{"formula": "In2Ga2Al3As7", "sg": "Cm", "case": "Sb substituting for As (site 3 of 4), 1 in 14", "xc": "PBEsol", "energy of substitution [eV]": 0.7}
{"formula": "C₇Mo₂NbTa₄", "sg": "Cm", "case": "tungsten substituting for molybdenum (WMo) (site 1 of 2), 1 of 6 replaced", "xc": "r2SCAN", "energy of substitution [eV]": 0.2}
{"formula": "GeNi₂Zn₃", "sg": "Fd3̄m", "case": "iron substituting for nickel (FeNi), 1 of 8 replaced", "xc": "PET-OMat-S (machine-learned potential)", "energy of substitution [eV]": 0.6}
{"formula": "CrN₆Ta₂W₃", "sg": "C2/m", "xc": "r2SCAN", "V/N [Å³ per atom]": 10}
{"formula": "MgHgO2", "sg": "C2/c", "case": "(001) surface, 5.3 Å film", "xc": "HSE06", "theoretical band gap [eV]": 4.0}
{"formula": "Fe₂Ni₉Ta", "sg": "P4/mmm", "case": "neutral iron vacancy (VFe), vs. pure elements, 48 atoms/cell", "xc": "MACE-MPA-0 (machine-learned potential)", "formation enthalpy [eV]": 1.5}
{"formula": "Ge₇Mn₂Y₃", "sg": "P2/m", "case": "neutral manganese vacancy (VMn), vs. pure elements, 24 atoms/cell", "xc": "HSE06", "remark": "doubtful: it includes the strain energy of another functional's geometry", "formation enthalpy [eV]": -5.2}
{"formula": "Nb₂O₆Sr", "sg": "P2₁/c", "case": "sulfur substituting for oxygen (SO) (site 5 of 6), 1 of 24 replaced", "xc": "r2SCAN", "energy of substitution [eV]": 4.0}